Calculated properties

- Ta2O4(TeO3) in C2: HSE06 calculated E_g^dir 4.36 eV, bandgap calculated with spin–orbit coupling (SOC) 4.09 eV
- GaAl2AsS3 in Cm: HSE06 calculated E_g^dir 2.22 eV
- In(NO3)2F in P-1: HSE06 calculated E_g^dir 5.10 eV
- potassium trithiostannate (K2SnS3) in Cmc21: HSE06 calculated E_g^dir 2.39 eV
- K2WO4 in C2/m: r2SCAN calculated E_g^dir 5.43 eV
- In4SiS4 in I-4: HSE06 calculated E_g^dir 2.13 eV
- RbTlBr3 in Fm-3m: r2SCAN+rVV10 calculated E_g^dir 1.02 eV
- NaLiSi2C4 in P3m1: HSE06 calculated E_g^dir 2.24 eV
- pyrochlore calcium pyroniobate: HSE06 calculated E_g^dir 2.93 eV
- Ga(NH2)F2 in C2221: HSE06+D3 calculated E_g^dir 5.86 eV, mass density 4.20 g cm⁻³, energy relative to competing phases 44 meV atom⁻¹
- thallium calcium bromide (TlCaBr3) in Cmcm: HSE06 calculated E_g^dir 4.69 eV
- Li2PtSe2 in Cmc21: HSE06 calculated E_g^dir 2.28 eV